Simulation summary

crystal; symmetry; system; method; shortest Co–C bond length, q = -1 [angstrom]; Co displacement from the ideal lattice site, charge state -1 [angstrom]
4H-SiC; P63mc; Co on C's site, on the 2a site with 4 Si neighbours at a mean 1.89 Å; r²SCAN; 2.05; 1.61